compound, space group, system, theory, remark, result
diamond (carbon), -, "O on a lattice site (O_C), charge -1, spin 1/2, about Cs symmetry, nucleus: C with 4 C at 1.54 to 1.55 Å, 2.51 Å from the atom with the most spin, mean of 2 alike", DD-PBE0 on HSE06 geometries, -, isotropic HFCC for ¹³C 17.2 MHz; dipolar ¹³C hyperfine coupling constant T (A∥ = a_iso + 2T) 1.39 MHz; Voronoi atomic spin population ρ 0.008 electrons
4H-carborundum, P63mc, "Si-site W (W_Si), 4H polytype, charge -1, spin 3/2, on the hexagonal site of Si, about C3v symmetry, nucleus: C with 4 Si at 1.88 to 1.90 Å, 3.6 Å from the atom with the most spin, mean of 3 alike", r2SCAN on HSE06 geometries, in a test radical the isotropic part was over 25% off the all-electron value, isotropic HFCC for ¹³C 6.07 MHz; dipolar ¹³C hyperfine coupling constant T (A∥ = a_iso + 2T) 0.31 MHz